r2SCAN+rVV10 predicts that a loss peak (mostly the O-H stretch of weakly hydrogen-bonded OH bonded to Si) in the infrared difference spectrum (after less before, reacting groups only, field normal to the surface, 20 cm-1 line width) of the step Ga-O-H* + HfCl4 → Ga-O-HfCl3* + HCl (earlier: GaMe3 binds at O-H and loses Me as CH4, then H2O replaces the grafted group's Me with OH, releasing CH4 (twice)) on α-cristobalite SiO₂(101) slab bearing 4.9 single silanols (≡Si-OH) per square nanometer of surface (cell covering 1.6 square nanometres) (remark: such values missed their lab check in r2SCAN+rVV10; the product may have lower forms) has an ω_harm of 3770 cm^-1.